[HSE] rhombohedral C4CaO12Zn3(10-11) in R32, outermost layer 2 O, subsurface Zn, from the bulk band edges: electron affinity = 2.1 eV
[HSE] CrO in Cccm, (110) surface, ending in half a plane of Cr over CrO2, from the bulk band edges: electron affinity = 1.8 eV
[r²SCAN+rVV10] C10H14N2O8P2Zn2 in P21/c, (10-2) surface, ending in H (out of ZnH) over C (out of CPO), N, H, C and H, from the bulk band edges: electron affinity = 3.6 eV
[r²SCAN] monoclinic Fe5O8(111) in C2/m, outermost layer O, subsurface Fe2O2, O and Fe, from the bulk band edges: electron affinity = 5.5 eV
[HSE] rhombohedral HgP2(0001) in R3m, outermost layer Hg, subsurface P, from the bulk band edges: electron affinity = 4.1 eV
[r²SCAN+rVV10] monoclinic C6H4Cl2CuN2S(001) in P21/m, outermost layer 2 H, subsurface a half-occupied layer of C and C2H2, from the bulk band edges: electron affinity = 4.0 eV
[r²SCAN] high-temperature BaGeO3(100), outermost layer Ge, subsurface Ba2O6, from the bulk band edges: electron affinity = 1.8 eV
[HSE] tetragonal CdMgP4Si2(110) in I-4, outermost layer P, subsurface MgSi, from the bulk band edges: electron affinity = 3.7 eV
[HSE] orthorhombic MgO4S(100) in Pnma, outermost layer O, subsurface S and 3 O, from the bulk band edges: electron affinity = 3.5 eV
[r²SCAN] orthorhombic BaClO2Sb(130) in Cmcm, outermost layer Cl, subsurface SbO2, from the bulk band edges: electron affinity = 1.8 eV
[r²SCAN] triclinic Hf3O12Y4(01-1) in P-1, outermost layer O, subsurface O, O, O and O, from the bulk band edges: electron affinity = 1.5 eV
[r²SCAN+rVV10] 2H-WSe2 in P63/mmc, (0001) surface, ending in Se over W, from the bulk band edges: electron affinity = 3.9 eV; vs experiment: WSe2 (P63/mmc): electron affinity = 4 eV (n-type)